Computed values

Crystal	System	Theory	Remark	Surface stress along the 5.21 Å cell edge (tensile positive) [N/m]	Surface stress component perpendicular to the 5.21 Å axis (positive in tension) [N/m]	Absolute shear surface stress along the 5.21 Å lattice vector [N/m]
free-standing (-101) slab of monoclinic (P21/c) Hf0.5Zr0.5O2 with 8 cation layers	Hf/Zr/Hf/Zr plane sequence, 3 O replaced per side per 35 Å² cell, with 2 F for every O removed	r2SCAN+rVV10	not checked against measurements	-1.45	-1.32	0.01